Formula & Symmetry & Case & Theory & Result \\
\hline
Cr3GaO & Pm-3m & at 5 GPa & DFT (PBE) & density of states within about 0.2 eV of the Fermi level 0.954 states/eV per atom \\
NbWS2Te2 & - & sheet, +0.5% biaxial strain in its plane & rVV10 & density of states within about 0.2 eV of the Fermi level 0.668 states/eV per atom \\
hexagonal HfWS$_{2}$Te$_{2}$ & P-6m2 & - & r2SCAN+rVV10 & density of states within about 0.2 eV of the Fermi level 0.458 states/eV per atom \\
tetragonal Al$_{2}$CoNi & P4/mmm & on the lattice of RuCoAl2 & DFT (PBEsol) & density of states within about 0.2 eV of the Fermi level 0.515 states/eV per atom; mean Fermi velocity 4.312 10⁵ m/s; spin polarisation near the Fermi level 9.97 %; largest spin moment on one atom 0.498 μB \\